Compound, Case, Functional, Remark, 0 K thermochemical threshold energy [eV]
gas-phase ion-pair formation e⁻ + NbCl4(SMe) → NbCl3(SMe)⁺ + Cl⁻ + e⁻, -, CCSD(T)//ωB97X-D3(BJ), not checked against measurements; some of this molecule's thresholds have a large triples correction, 6.89
gas-phase dissociative ionization e⁻ + AcOnBu → CH3C(O)OCH2⁺ + nPr + 2 e⁻, parent molecule: butyl acetate, CCSD(T)//ωB97X-D3(BJ), -, 10.95
the gas-phase dissociative electron attachment e⁻ + Si(nBu)F3 → Si(nBu)F2⁻ + F, -, CCSD(T)//ωB97X-D3(BJ), not checked against measurements, 5.46
the gas-phase dissociative electron attachment e⁻ + BMe2Ph → BMe2 + Ph⁻, -, r2SCAN-D4//ωB97X-D3(BJ), not checked against measurements, 3.74
gas-phase dissociative electron attachment e⁻ + Se(NH2)(OtBu) → Se(OtBu)⁻ + NH2, -, r2SCAN-D4//ωB97X-D3(BJ), not checked against measurements, 0.69
gas-phase ion-pair formation e⁻ + CoCp(C4H6) → Co(C4H6)⁺ + Cp⁻ + e⁻, ligand: butadiene, PBE0-D3(BJ)//ωB97X-D3(BJ), not checked against measurements, 8.33
gas-phase dissociative ionization e⁻ + CrCp(NH2) → CrCp + NH2⁺ + 2 e⁻, -, r2SCAN-D4//ωB97X-D3(BJ), not checked against measurements, 14.81
the gas-phase dissociative ionization e⁻ + Ti(NH2)3(NMe2) → Ti(NH2)2(NMe2)⁺ + NH2 + 2 e⁻, -, CCSD(T)//ωB97X-D3(BJ), not checked against measurements, 9.88
gas-phase ion-pair formation e⁻ + SnMe2(iPr) → SnMe(iPr)⁺ + CH3⁻ + e⁻, -, CCSD(T)//ωB97X-D3(BJ), not checked against measurements, 9.06
gas-phase dissociative electron attachment e⁻ + CrO2(NEtMe)2 → CrO2(NEtMe)⁻ + NEtMe, -, r2SCAN-D4//ωB97X-D3(BJ), not checked against measurements; the double hybrid and the other functionals disagree, 0.90
gas-phase dissociative ionization e⁻ + ScCl2(NMe2) → ScCl2⁺ + NMe2 + 2 e⁻, -, PBE0-D3(BJ)//ωB97X-D3(BJ), not checked against measurements, 10.89
gas-phase dissociative ionization e⁻ + YCl2(NMe2) → YCl2 + NMe2⁺ (rearranged) + 2 e⁻, -, CCSD(T)//ωB97X-D3(BJ), not checked against measurements, 9.61
gas-phase ion-pair formation e⁻ + Y(iPr)Cl₂ → YCl₂⁻ + iPr⁺ + e⁻, -, PBE0-D3(BJ)//ωB97X-D3(BJ), not checked against measurements, 8.51
gas-phase ion-pair formation e⁻ + InMe2(SiMe3) → InMe2⁻ + SiMe3⁺ + e⁻, -, CCSD(T)//ωB97X-D3(BJ), not checked against measurements, 7.62
the gas-phase dissociative ionization e⁻ + Ge(hmds)(OH) → Ge(hmds) + OH⁺ + 2 e⁻, hmds: bis(trimethylsilyl)amido, PBE0-D3(BJ)//ωB97X-D3(BJ), not checked against measurements, 17.18
gas-phase dissociative ionization e⁻ + PMe2(tBu) → PMe(tBu)⁺ + CH3 + 2 e⁻, -, ωB97M-V//ωB97X-D3(BJ), not checked against measurements, 10.33